Calculated properties

## Cs5RbI6 in P2/m, no. 10
WC results
cell volume per atom: 44.5 A^3/atom

## MoZr5N6 in P-6m2, no. 187
r2SCAN results
cell volume per atom: 11.7 A^3/atom

## PtCu in P4/mmm, no. 123, at 3 GPa
PBEsol results
cell volume per atom: 13.1 A^3/atom

## ScBP2 in Amm2, no. 38
PBEsol results
cell volume per atom: 15.5 A^3/atom